Computed values

SevenNet-0 (machine-learned potential) gives VLi3SSe3 (R3m) an elastic modulus C44 of 8.22 GPa, a ν (Hill average) of 0.309, a longitudinal sound speed in the polycrystalline material of 2.850 km/s, a polycrystalline shear wave velocity of 1.499 km/s and a Debye temperature from elastic constants of 163.3 K.